DFT results

Crystal & Space group & Method & Bulk modulus [GPa] \\
\hline
K4PdPtS4 & Cm & PBEsol & 37 \\
LiKPdH2 & I4mm & PET-OMAD-S (machine-learned potential) & 25 \\
TiHfTaGe6 & P2 & SevenNet-0 (machine-learned potential) & 119 \\
InGaSb & P63/mmc & rev-vdW-DF2 & 42 \\